Calculated properties

zirconium tin carbide (Zr₄SnC₃) (P6₃/mmc, No. 194) by DFT-PBEsol => atomic volume 15.2 Å^3/atom
Br8 Cl7 Ga8 Sb1 (P1, No. 1) by rev-vdW-DF2 => atomic volume 30.5 Å^3/atom
zirconium cobalt cadmium boride (Zr₃Co₁₁Cd₂B₂) (R3̄m, No. 166) by DFT-r2SCAN => atomic volume 12.6 Å^3/atom
Cu2 O11 Te2 W4 (Ccce, No. 68) by DFT-r2SCAN => atomic volume 16.0 Å^3/atom
intermetallic ZrIrAl (P6₃/mcm, No. 193) by DFT-HSE06 => atomic volume 16.6 Å^3/atom
zirconium lead nitride (Zr₂PbN) (P6₃/mmc, No. 194) by DFT-r2SCAN => atomic volume 17.9 Å^3/atom
lanthanum bismuth oxide (LaBi₅O₉) (Cm, No. 8) by r2SCAN+rVV10 => atomic volume 16.5 Å^3/atom
Li2 Mo16 O56 Ru1 Zn5 (P1, No. 1) by DFT-r2SCAN => atomic volume 18.0 Å^3/atom
ordered CaSe₀.₅S₀.₅ (P6₃/mmc, No. 194) by r2SCAN+rVV10 => atomic volume 24.4 Å^3/atom
CuGa2Ge4O12 (C2) by r2SCAN+U+rVV10 => atomic volume 12.1 Å^3/atom
C1 Hf1 Te1 Zr2 (Pnma, No. 62) by DFT-r2SCAN => atomic volume 19.6 Å^3/atom
Cd12 Ge1 Hg5 S12 Se6 (Cm, No. 8) by r2SCAN+rVV10 => atomic volume 26.3 Å^3/atom
Ti2Be17 (R-3m) by r2SCAN+rVV10 => atomic volume 8.7 Å^3/atom
Ti2InBi (P4/nmm) by DFT-r2SCAN => atomic volume 24.5 Å^3/atom
Pd7Al13 (P3m1) by DFT-r2SCAN => atomic volume 16.1 Å^3/atom
lanthanum gadolinium oxide (La₂Gd₄O₉) (C2/m, No. 12) by DFT-r2SCAN => atomic volume 15.3 Å^3/atom